Simulation summary

Calculations on MgOs$_2$O$_6$ (No. 136) (temperature: 300, grain: 50) with Boltzmann equation in r2SCAN yield a r2SCAN BTE mode-averaged phonon linewidth normalized by frequency at room temperature of 0.87 % and a proportion of κ$_L$ due to wave-like phonon tunnelling at room temperature (Boltzmann equation, r2SCAN) of 0.94 %.

With Boltzmann equation in r2SCAN, we obtain for Pb2GeO6 (P42/mnm) (temperature: 300, grain: 50) a r2SCAN BTE mode-averaged phonon linewidth normalized by frequency at room temperature of 1.89 % and a proportion of κ$_L$ due to wave-like phonon tunnelling at room temperature (Boltzmann equation, r2SCAN) of 4.49 %.

Calculations on CaVO$_2$ (No. 166) (temperature: 300) with Boltzmann equation in r2SCAN yield a r2SCAN BTE mode-averaged phonon linewidth normalized by frequency at room temperature of 0.70 % and a proportion of κ$_L$ due to wave-like phonon tunnelling at room temperature (Boltzmann equation, r2SCAN) of 0.52 %.

Calculations on CsLa(SeO$_3$)I$_2$ (No. 11) (temperature: 300) with Boltzmann equation in r2SCAN yield a r2SCAN BTE mode-averaged phonon linewidth normalized by frequency at room temperature of 9.40 %.

With Boltzmann equation in r2SCAN, we obtain for CuAuSiTe$_3$ (No. 8) (temperature: 300) a r2SCAN BTE mode-averaged phonon linewidth normalized by frequency at room temperature of 10.20 %.

Calculations on CuPt$_2$O$_3$ (No. 66) (temperature: 300) with Boltzmann equation in r2SCAN+rVV10 yield a r2SCAN BTE mode-averaged phonon linewidth normalized by frequency at room temperature of 0.49 % and a proportion of κ$_L$ due to wave-like phonon tunnelling at room temperature (Boltzmann equation, r2SCAN) of 0.41 %.

With Boltzmann equation in r2SCAN, we obtain for CaLa$_2$C$_6$ (No. 14) (temperature: 300) a r2SCAN BTE mode-averaged phonon linewidth normalized by frequency at room temperature of 10.98 %.

Calculations on MnGeO$_4$ (No. 65) (temperature: 300, grain: 20) with Boltzmann equation in r2SCAN yield a r2SCAN BTE mode-averaged phonon linewidth normalized by frequency at room temperature of 0.80 % and a proportion of κ$_L$ due to wave-like phonon tunnelling at room temperature (Boltzmann equation, r2SCAN) of 0.61 %.

With Boltzmann equation in r2SCAN, we obtain for spinel nickel germanate (temperature: 300) a r2SCAN BTE mode-averaged phonon linewidth normalized by frequency at room temperature of 0.93 % and a proportion of κ$_L$ due to wave-like phonon tunnelling at room temperature (Boltzmann equation, r2SCAN) of 1.59 %.

Calculations on YCoC (P42/mmc) (temperature: 300) with Boltzmann equation in r2SCAN yield a r2SCAN BTE mode-averaged phonon linewidth normalized by frequency at room temperature of 0.30 % and a proportion of κ$_L$ due to wave-like phonon tunnelling at room temperature (Boltzmann equation, r2SCAN) of 1.00 %.